According to GGA-PBEsol, hexagonal intermetallic LaPt3Be2 in P6/mmm has a bulk modulus K of 170 GPa.
At the r2SCAN+rVV10 level, Ta2Se5 in P21/m shows a V/N of 22.1 Å³ per atom.
At the HSE level, tetragonal cadmium sulfide (CdS2) in P-421m shows a theoretical bandgap energy of 2.27 eV.
According to r²SCAN, hexagonal TiZr2Hf2C3N2 in P-6m2 has a bulk modulus K of 247 GPa.
At the HSE level, orthorhombic calcium gallate (CaGa2O4) in Pna21 shows a theoretical minimum direct band gap of 4.87 eV and a theoretical electronic band gap E_g with SOC included of 4.86 eV.
At the r2SCAN+rVV10 level, monoclinic NiZnP2S6 in P2/m shows a maximum local moment m_max of 1.41 Bohr magnetons, a saturation magnetization of 0.00 T and an energy advantage of parallel spin alignment over the best alternative arrangement of -59 meV per magnetic atom.
According to HSE, tetragonal HgK2GeSe4 in I-42m has a theoretical bandgap energy of 2.37 eV.
At the r2SCAN+rVV10 level, orthorhombic sodium telluride (NaTe2) in Pnnm shows a net magnetization of 0.00 Bohr magnetons per atom.
At the r2SCAN+U level, Mg24CrV5O30 in C2/m shows a net magnetization of 0.00 Bohr magnetons per atom.
At the r²SCAN level, tetragonal ThZn4La2O4S5 in I-4m2 shows a ΔE_f of -2.28 eV per atom.
At the r²SCAN level, trigonal potassium calcium gold arsenide (KCaAu2As2) in P-3m1 shows a bulk modulus K of 50 GPa.
According to r²SCAN, tetragonal MgLi2SiSe4 in I-4 has a bulk modulus K of 37 GPa.